Simulation summary

Ge$_{2}$N$_{2}$O(010) surface (Cmc2$_{1}$), 11.7-Å-thick slab by DFT-PBE => surface energy per unit area 1.44 J m-2
TiPI (P3m1), freestanding sheet, 2L by DFT-HSE06 (remark: doubtful: the step to a band edge, which was taken from another method's bands, may not hold here) => E$_{vac}$ − E$_{VBM}$ 4.01 eV
Ge2BiSbTe5 (Cm), (010) surface, 6.1 Å film by DFT-r2SCAN => average nearest-neighbour interatomic distance 2.769 Å, film thickness measured between the outermost atomic centers 3.481 Å, separation of the closest pair of atoms 2.694 Å
Hf$_{2}$TiC$_{3}$(10$\bar{1}$0) surface (P$\bar{3}$m1), 8.3-Å-thick slab by DFT-r2SCAN => work function φ 3.63 eV
CdHgIr2O6 (Amm2) by MACE-MPA-0 (machine-learned potential) => largest normal-mode wavenumber at the simulation cell's Brillouin-zone center 586.3 1/cm
InGaSe2 (R3m) by PET-MAD-S 1.6+D3(BJ) (machine-learned potential) => volume per atom 26.7 A^3/atom
SiC$_{3}$(11$\bar{2}$0) surface (R3m), 5.6-Å-thick slab by PBE+D3(BJ) (remark: doubtful: it includes the strain energy of another functional's geometry) => surface energy per unit area 1.66 J m-2
ordered Sc$_{0.5}$Al$_{0.5}$N (C2/m), neutral Sc vacancy (V$_{\mathrm{Sc}}$), 32-atom simulation cell, with respect to the elemental phases by PET-OMat-S (machine-learned potential) => ΔE$_{f}$ 8.69 eV